First-principles data

DFT (r2SCAN) predicts that Al₃Cu₂Dy [No. 191] has a B0 of 110 GPa.

r2SCAN, from the optical spectrum gives Mg6HgZn3 [P63mc] a Drude plasma energy ħω_p of 4.33 eV.

r2SCAN+rVV10 predicts that Cd₂Hg [No. 139] has an ωp (E ∥ a) of 8.14 eV, an ωp,b of 8.14 eV, a Drude plasma frequency for E ∥ c of 7.77 eV and a largest principal plasma frequency of 8.14 eV.

DFT (PBEsol) predicts that BiYCl₆ [No. 146] has a mass per unit volume of 3.17 g/cm3 and an energy relative to the most stable decomposition products of 6 meV atom⁻¹.